Computed values

Calculations on Yb<sub>5</sub>Pt<sub>2</sub> [No. 15] with r2SCAN meta-GGA yield an Yb 5d projected DOS at the Fermi level (states/eV per Yb atom) of 0.40, an Yb 4f projected DOS at the Fermi level (states/eV per Yb atom) of 0.65 and a Pt 5d projected DOS at the Fermi level (states/eV per Pt atom) of 0.13.

With r2SCAN meta-GGA, we obtain for Mg<sub>2</sub>HfPd<sub>3</sub> [No. 65] a Hf 5d projected DOS at the Fermi level (states/eV per Hf atom) of 0.85 and a Pd 4d projected DOS at the Fermi level (states/eV per Pd atom) of 0.18.

Calculations on MgZr<sub>5</sub>Ir<sub>6</sub> [No. 71] with r2SCAN meta-GGA yield a Zr 4d projected DOS at the Fermi level (states/eV per Zr atom) of 0.83 and an Ir 5d projected DOS at the Fermi level (states/eV per Ir atom) of 0.35.

Calculations on Nb3Ir [Pm-3n] with r2SCAN meta-GGA yield a Nb 4d projected DOS at the Fermi level (states/eV per Nb atom) of 0.55 and an Ir 5d projected DOS at the Fermi level (states/eV per Ir atom) of 0.32.